First-principles data

Cs2In2(Te4O10)(TeO3)2 in P-1, No. 2
functional: HSE06
ΔE_f: -1.25 eV atom⁻¹

ordered RbGa0.5Al0.5F3 in Fm-3m, No. 225
functional: r2SCAN
ΔE_f: -3.11 eV atom⁻¹

Lu2O2ClF in P4/nmm, No. 129
functional: optB86b-vdW
ΔE_f: -3.58 eV atom⁻¹

SrIr3B2 in P6/mmm, No. 191
functional: r2SCAN
ΔE_f: -0.58 eV atom⁻¹

thallous dichromate in C2/c, No. 15
functional: r²SCAN+rVV10
ΔE_f: -1.65 eV atom⁻¹

Ba3Pt2Sb2 in R-3m, No. 166
functional: r²SCAN+rVV10
ΔE_f: -1.00 eV atom⁻¹

In3Al3Si5O16 in P21
functional: r2SCAN
ΔE_f: -2.73 eV atom⁻¹

Pt2PbBi3 in Pm, No. 6
functional: r2SCAN
ΔE_f: -0.27 eV atom⁻¹

Li2MoF5 in I4/m
functional: r²SCAN+U
ΔE_f: -2.91 eV atom⁻¹

hafnium(IV) sulfide in R-3m, No. 166
functional: r2SCAN
ΔE_f: -1.79 eV atom⁻¹

Mo2P3 in P-6m2, No. 187
functional: r2SCAN
ΔE_f: -0.61 eV atom⁻¹

GaNbCl6 in R-3, No. 148
functional: r²SCAN+D4
ΔE_f: -1.36 eV atom⁻¹

Pb2InSbO6 in R3
functional: HSE06
ΔE_f: -1.30 eV atom⁻¹

La6IrIn2 in P-62m, No. 189
functional: PBEsol
ΔE_f: -0.44 eV atom⁻¹

Cs3Pt2Ge2Cl in Cmcm, No. 63
functional: r²SCAN+rVV10
ΔE_f: -0.87 eV atom⁻¹

Si3P2 in C2/m
functional: r2SCAN
ΔE_f: -0.11 eV atom⁻¹